GGA-PBEsol predicts that Ru2AgCu3 (Amm2) (at 6 GPa) has a wavenumber of the lowest-lying optical phonon at the Brillouin zone centre (negative if imaginary) of 68.40 1/cm. GGA-PBEsol predicts that CoCaF₆ (R-3m, No. 166) (remark: doubtful) has a wavenumber of the lowest-lying optical phonon at the Brillouin zone centre (negative if imaginary) of -39.38 1/cm. BEEF-vdW predicts that Cd₄K₂RbCsAs₄ (C2/m, No. 12) has a wavenumber of the lowest-lying optical phonon at the Brillouin zone centre (negative if imaginary) of 33.51 1/cm. HSE gives Al₃In₃Sb₂As₄ (P3m1, No. 156) (under an applied pressure of 4 GPa) a wavenumber of the lowest-lying optical phonon at the Brillouin zone centre (negative if imaginary) of 29.77 1/cm. GGA-PBEsol predicts that YLuMg (I4mm, No. 107) has a wavenumber of the lowest-lying optical phonon at the Brillouin zone centre (negative if imaginary) of 104.4 1/cm. HSE predicts that CdAlLa₂ (P4/mmm, No. 123) (cell parameters taken from La₂InCd) has a wavenumber of the lowest-lying optical phonon at the Brillouin zone centre (negative if imaginary) of 71.12 1/cm. r2SCAN+D3(BJ) gives tetradymite-type Sb₂SeTe₂ (under an applied pressure of 2 GPa) a wavenumber of the lowest-lying optical phonon at the Brillouin zone centre (negative if imaginary) of 49.31 1/cm. MACE-MPA-0 (machine-learned potential) predicts that Nb₅TaAsP₅ (Imm2, No. 44) has a wavenumber of the lowest-lying optical phonon at the Brillouin zone centre (negative if imaginary) of 57.32 1/cm. rigid-ion Morse (force field) gives SrBa₂O₃ (Immm, No. 71) a wavenumber of the lowest-lying optical phonon at the Brillouin zone centre (negative if imaginary) of 86.93 1/cm. r2SCAN+D3(BJ) gives NaK₃Te₄O₁₀ (Pm, No. 6) a wavenumber of the lowest-lying optical phonon at the Brillouin zone centre (negative if imaginary) of -109.8 1/cm, an average ε_∞ of 3.018 and a mean long-wavelength refractive index of 1.737. GGA-PBEsol gives ZnRh₂Ca₂ (Immm, No. 71) a wavenumber of the lowest-lying optical phonon at the Brillouin zone centre (negative if imaginary) of 84.99 1/cm. HSE gives CoTaGe (P6₃mc, No. 186) a wavenumber of the lowest-lying optical phonon at the Brillouin zone centre (negative if imaginary) of 115.8 1/cm. r²SCAN gives MgCdSSe (R3m, No. 160) (+1.5% biaxial strain parallel to (0001)) a wavenumber of the lowest-lying optical phonon at the Brillouin zone centre (negative if imaginary) of 32.25 1/cm, an average ε_∞ of 4.929 and a mean long-wavelength refractive index of 2.220. HSE gives NiInLa₂B₂N₂ (P-4m2, No. 115) a wavenumber of the lowest-lying optical phonon at the Brillouin zone centre (negative if imaginary) of 24.77 1/cm. GGA-PBEsol predicts that HgCd₃S₄ (Amm2, No. 38) has a wavenumber of the lowest-lying optical phonon at the Brillouin zone centre (negative if imaginary) of 27.62 1/cm, an average lattice thermal conductivity at 300 K of 3.207 W/m·K and a κ_l,avg (300 K, no isotope scattering) of 3.275 W/m·K. GGA-PBEsol gives GaZn₂Ti₃ (Cmmm, No. 65) a wavenumber of the lowest-lying optical phonon at the Brillouin zone centre (negative if imaginary) of 126.4 1/cm.